Simulation summary

formula & space group & theory & result \\
\hline
CrAl₄ & I4/m & r²SCAN & N(E_F) 0.44 per eV per atom \\
AlPSe₄ & P-42c & r2SCAN+rVV10 & m_e* (∥ ab) 1.1 m_e; electron effective mass m_e* along the c direction 0.65 m_e \\